DFT results

Task: estimate the TASK result for O-site N near the a-HfO2/a-InGaZn4O7 interface (4.0 Å into the amorphous InGaZn4O7 from interface 2, at a site bonded to 1 Ga + 2 Zn) (remark: one site in one model; a metastable level in HSE06; not converged with the cell's size; the same calculation in HSE06 missed its lab check).
Answer: thermodynamic charge-state transition energy (+2/+1) measured from the valence band top of amorphous InGaZn4O7 1.18 eV

Task: estimate the DFT-r2SCAN result for O-site N near the a-Al2O3/a-InGaZn4O7 interface (0.8 Å into the amorphous Al2O3 from interface 1, at a site bonded to 2 Al + 1 Zn) (remark: one site in one model; one charge is only metastable; the same calculation in HSE06 missed its lab check).
Answer: thermodynamic charge-state transition energy (0/-1) measured from the valence band top of amorphous InGaZn4O7 1.40 eV